Simulation summary

[r2SCAN+rVV10 shifted to the HSE06 gap] Rb3LuP2 (Ibam): calculated onset–gap separation (E_onset − E_gap) = 0.87 eV, direct absorption onset at α = 10 μm⁻¹ = 2.71 eV, direct absorption coefficient at 589 nm = 0.054 per μm, photovoltaic efficiency limit of a 0.5 μm film from direct optical transitions = 9.9 %
[r2SCAN meta-GGA] YRu2IrB (P4/mmm): reflectance at 450 nm = 52 %, reflectance at 550 nm = 44 %, reflectance at 633 nm = 39 %, reflectance at 650 nm = 40 %
[r2SCAN meta-GGA] Na2SO4-V: effective electron mass in the b direction = 0.53 m_0, conduction-band effective mass along a = 0.53 m_0, effective mass of electrons along the crystallographic c axis = 0.54 m_0
[r2SCAN meta-GGA] Sc6PSe3S2 (C2/m): imaginary part of the interband dielectric function at 0.5 eV = 43, imaginary part of the interband dielectric function at 0.75 eV = 17, imaginary part of the interband dielectric function at 1 eV = 8.0, imaginary part of the interband dielectric function at 1.25 eV = 17, imaginary part of the interband dielectric function at 1.5 eV = 12, imaginary part of the interband dielectric function at 2 eV = 4.7